Computed values

SCAN gives Pt$_{6}$PbAl (P4/mmm) a DOS within ~0.2 eV of E$_{F}$ of 0.442 states/eV per atom.